TiCuAl (P-6m2, No. 187), (11-20) slab, slab thickness = 4.2 Å
functional: vdW-DF-C09
calculated band gap: 0.00 eV

SrYPb6 (Fm-3m)
functional: OFR2
calculated band gap: 0.00 eV

WRu3 (I4/mmm), (100) surface, 5.7 Å film
functional: HSE12
calculated band gap: 0.00 eV

HfZr2TiN4 (P3m1), (11-20) surface, 4.6 Å film
functional: rev-vdW-DF2
calculated band gap: 0.00 eV

ScSCl (Pmmn, No. 59)
functional: evGW0@PBEsol
calculated band gap: 4.08 eV

Sn5Se5S (C2/m, No. 12), (010) slab, slab thickness = 8.7 Å
functional: HSE06
calculated band gap: 0.00 eV

BaIrO5 (P-1), (010) surface, 11.6 Å film
functional: r²SCAN
calculated band gap: 0.00 eV

Ta3Nb4Rh, (110) slab, ~9 Å thick
functional: HISS
calculated band gap: 0.00 eV